Simulation summary

EAM (force field) gives TiCu6Al6 (space group Immm, #71) a bulk modulus of 86 GPa.

DFT (r2SCAN) gives Mn2Ir4InAl (space group P4/mmm, #123) a bulk modulus of 220 GPa.

EAM (force field) predicts that Fe3Pt2 (space group P-3m1, #164) has a bulk modulus of 209 GPa.

DFT (PBEsol) gives Co7In (space group Fm-3m) (remark: doubtful: two programs disagree under PBEsol) a bulk modulus of 193 GPa.

DFT (PBEsol) gives Fe3CuPtNi7 (space group Pmmm) a bulk modulus of 222 GPa.

PET-OMAD-S+D3(BJ) (machine-learned potential) gives C6H10ClNPbS2 (space group P-1, #2) a bulk modulus of 12 GPa.

PET-OMat-S (machine-learned potential) gives AlPS2Se2 (space group P1) a bulk modulus of 18 GPa.

DFT (r2SCAN) gives UNi2P2O10 (space group P-1) a bulk modulus of 104 GPa.

DFT (r2SCAN) predicts that GaIn3AlN5 (space group Imm2) has a bulk modulus of 162 GPa.

PET-OMat-S (machine-learned potential) gives NiCu4 (space group I4/mmm, #139) a bulk modulus of 155 GPa.

GFN1-xTB (tight binding) gives Ga2Al2P3Sb (space group Cm, #8) a bulk modulus of 69 GPa.

PET-OMat-S (machine-learned potential) gives W3Sn (space group Pm-3n) a bulk modulus of 234 GPa.